First-principles data

Calculations on the reaction Si-H + H2O → Si-OH + H2 of one molecule with one Si-H bond in hydrogenated amorphous silicon nitride (a-SiN:H, 20 at.% H, Si44N62H26 supercell) (reaction at the bond whose TS lies lowest of those examined) with PBE0-D3(BJ) on r2SCAN+rVV10 geometries (remark: barely checked against measurements; the glass is a bond-switching model; probably about 0.2 eV too low, to judge by coupled cluster on molecules) yield an activation barrier ΔE‡ referenced to the molecule's most stable precursor state at the bond of 0.57 eV. Calculations on the N interstitial adjacent to the O interstitial in diamond cubic Si (space group Fd-3m) (charge 0, spin 1/2, about Cs symmetry, nucleus: Si with 4 Si at 2.34 to 2.36 Å, 3.78 Å from the atom with the most spin, mean of 2 alike) with r2SCAN on HSE06 geometries (remark: this charge is never the stable one) yield a local spin population from Voronoi analysis of 0.031 electrons. With transition-state theory on r2SCAN+rVV10, we obtain for bis(cyclopentadienyl)ruthenium adsorbed on a full inhibitor layer of butylphosphonic acid (bound by BuPO3H2 → PC4H10O3* + ½ H2; 5.6 per nm²) on bare TiN(100) (1.78 nm² cell) (remark: not checked against measurements; its electronic state is in doubt; with estimated vibrations) a 150 °C rate constant for desorption as the intact molecule, as log10(k/s⁻¹) of 12.3. With HSE06, we obtain for a B dopant on a S site in wurtzite CdS (space group P63mc) (remark: a further charge may be stable) a highest thermodynamically stable charge state of 3 e and a lowest stable defect charge state of -1 e. Calculations on the reaction AlMe3 → AlMe2* + Me* (dissociative adsorption) on bare α-Al2O3(0001) (1.37 nm² surface cell) with r2SCAN+rVV10 yield a vacuum-aligned highest occupied eigenvalue of the initial slab of -6.70 eV and a position of the initial slab's lowest empty electronic state relative to E_vac of -1.34 eV. Calculations on a shorted MIM capacitor with a wurtzite Al0.67Sc0.33N(0001) dielectric and Mo(110) electrodes (bcc molybdenum constrained to the film's in-plane cell, ordered alloy 6 cationic layers thick with minority cations along zigzag chains, one domain, sharp interfaces) with TASK on r2SCAN+rVV10 geometries (remark: the same calculation in HSE06 missed its lab check; the film is so thin that its interfaces distort its middle) yield an electron injection barrier at the electrode from which the polarization points away of 1.24 eV, a Φn (P pointing toward the interface) of 1.78 eV, an EF − EV at the interface that the polarisation points away from of 2.68 eV and a hole barrier height for polarization directed toward the interface of 2.14 eV. With HSE06 on r2SCAN geometries, we obtain for a Ga atom (neighbours O at 1.84, 1.85, 1.88 and 1.89 Å; nearest metal Ga at 3.14 Å; 4.55 Å from the defect) at an O vacancy (charge +1; the missing O was bonded to 1 In and 1 Ga; nearest metals Ga at 1.9 Å, In at 1.9 Å, Ga at 2.7 Å, Zn at 3.0 Å and Ga at 3.6 Å) in amorphous In-Ga-Zn-O (In:Ga:Zn = 1:4:1) (remark: not checked against measurements; a learned potential made the glass; this method's Ga and In couplings were 30 to 70% too small in two measured radicals; the isotropic part lacks core polarization; this form is never the stable one in HSE06) an isotropic ⁶⁹Ga hyperfine interaction A_iso of 38.9 MHz, a smallest-magnitude principal component of the ⁶⁹Ga HFC tensor of 36.9 MHz, an intermediate-magnitude principal value of the ⁶⁹Ga hyperfine tensor of 37.1 MHz and a principal ⁶⁹Ga hyperfine coupling constant of largest magnitude of 42.7 MHz. Calculations on gaseous CH3CHNC(CH3)NC(CH2)CH3 (10 Pa diluted in 100 Pa N2) with unimolecular rate theory on ωB97M(2)//PBE0-D3(BJ) (remark: the same calculation in ωB97M-V missed its lab check on main-group rates; faster routes may be missing) yield a log k upper limit (base 10, k in s⁻¹) for total one-step unimolecular decomposition at 100 °C of -26.4, a log k upper limit (base 10, k in s⁻¹) for total one-step unimolecular decomposition at 200 °C of -16.6, a log k upper limit (base 10, k in s⁻¹) for total one-step unimolecular decomposition at 300 °C of -10.1, a log k upper limit (base 10, k in s⁻¹) for total one-step unimolecular decomposition at 400 °C of -5.6 and a lower-limit temperature for total one-step unimolecular decomposition at 0.01 s⁻¹ of 510 °C.